Simulation summary

| Compound | Symmetry | Case | Functional | Remark | Result |
|---|---|---|---|---|---|
| OH-terminated α-cristobalite SiO2(101) with 4.9 single Si-OH groups per nm² | - | band of the O-C stretch of CH3 bonded to O (the lower in wavenumber of 2 such; one mode per cell) at the reacting site after the step Hf-O-H* + Ti(OMe)4 → Hf-O-Ti(OMe)3* + MeOH (earlier: HfCl4 binds at O-H and loses Cl as HCl, then H2O replaces the grafted group's Cl with OH, releasing HCl (three times)), 1.6 nm² per periodic cell | r2SCAN+rVV10 | the product may have lower forms | mean length of the stretching bonds 1.421 Å; Cartesian force constant between the bond's two atoms (along the bond) 20.2 eV/Å² |
| F_O in amorphous In-Ga-Zn-O (In:Ga:Zn = 1:4:1) | - | site: O, original bonds: O–Ga 1.83 Å, O–Ga 1.92 Å, O–Ga 2.15 Å | DFT-HSE06 | a learned potential made the glass; not checked against measurements; one site in one model | Fermi level, counted upwards from the conduction band minimum, at which the ion takes two electrons and parts into a neutral O vacancy and a distant ion (charge +1) 0.27 eV |
| a-HfO2 on a-In2O3 | - | O atom (bonded to 4 In at 2.08 to 2.31 Å; 2.1 Å from the defect's centre; 3.2 Å into the amorphous In2O3 from the interface) at an O vacancy (charge +2; 1.3 Å into the amorphous In2O3 from the interface) in a stack | HSE06 ΔSCF | atoms' shifts narrowly missed their lab check; one small model of the interface; includes a wider rearrangement of the stack | core-level O 1s binding-energy shift (relative to the mean line inside the amorphous In2O3 without the defect) 0.26 eV |
| 4H-SiC | - | ruthenium interstitial (Ru_i), μ_tot(q = 0) = 0 μB, μ_tot(q = -1) = 1 μB | DFT-HSE06 | one charge is never the lowest (negative U); such values missed their lab check | emission width at 0 K (hole capture at charge -1) 0.27 eV |
| bilayer of PtSSe (S-Pt-Se from the bottom) with its upper layer shifted 1/6 of the cell's long diagonal from AbC CbA stacking | - | sites lettered from the bottom, anions in capitals, AbC AcB is at 1/3 | r2SCAN+rVV10 | not checked against measurements | energy relative to AbC AcB stacking 66.63 meV per unit cell; interlayer spacing between the facing atomic planes 3.453 Å; electrostatic potential step (vacuum above minus below) 1339.4 mV |
| RhAl | Pm-3m, No. 221 | zinc diffusing by the vacancy mechanism, Al-site substitutional–vacancy pair, vacancy also on the Al site | PBEsol on r2SCAN geometries | the same calculation in r2SCAN missed its lab check | activation energy of diffusion at a fixed vacancy concentration 2.18 eV |
| association complex formed by Mo(CH3)2F4 and Al(CH3)3 in the gas phase before they exchange ligands to yield Mo(CH3)3F3 and Al(CH3)2F | - | spin singlet | ωB97M-V//ωB97X-D3(BJ) | not checked against measurements | enthalpy at 298 K relative to the separated reactants -61.1 kJ/mol |
| amorphous In-Ga-Zn-O (In:Ga:Zn = 1:1:4) | - | Zn atom (bonded to 4 O at 1.90 to 2.09 Å), non-defective cell, melt-quench realization 6 | HSE06 on r2SCAN geometries | such values missed their lab check; a learned potential made the glass | quadrupole coupling C_Q of ⁶⁷Zn 41.0 MHz |
| alpha-BeO | - | fluorine–vacancy complex (F_O–Vac_O), charge -1, atom: F with 3 Be at 1.62 to 1.75 Å, part of the defect | DFT-r2SCAN | leaves out electrons in basins with no nucleus | Bader charge of F (ground state) -0.97 e |
| wurtzite ZnO doped with 8.33% Be on the cation sites | - | (0001) film under -3% biaxial strain, one quasirandom Zn44Be4O48 supercell, lowest of the unconstrained polarization-reversal paths found, 48 f.u. reversed | r2SCAN+rVV10 | not checked against measurements | switching barrier 76.7 meV per formula unit |
| reaction Ru(C6H6)(tmm)* → Ru(tmm)* + C6H6* on Ru(0001) precovered with 7.5 CO per nm² | - | 1.59 nm² cell, tmm: trimethylenemethane | RPBE//rev-vdW-DF2 | DFT didn't follow the whole path; the reactant is unbound in this method, so this means little | activation barrier from the adsorbed reactant 0.98 eV |
| F_O in amorphous In-Ga oxide (In:Ga = 2:1) | - | O site, d(O–Ga) = 1.87, 1.89 Å and d(O–In) = 2.41, 2.47 Å in the pristine structure | HSE06 (relaxed in HSE06) | a learned potential made the glass; not checked against measurements; one site in one model; one of its charges may have a lower form; includes a lasting rearrangement of the glass | transition level below conduction band (+1/-1) -0.51 eV |